crystal & space group & theory & shear modulus (Hill average) [GPa] & Young's modulus (Hill average) [GPa] & Poisson's ratio (Hill average) & longitudinal speed of sound in a polycrystal [km/s] & transverse speed of sound in a polycrystal [km/s] & elastic Debye temperature [K] \\
\hline
Ba4Pb2BiAsSb2 & Pm & PET-MAD-S 1.6 (machine-learned potential) & 10.02 & 26.65 & 0.330 & 2.564 & 1.291 & 124.8 \\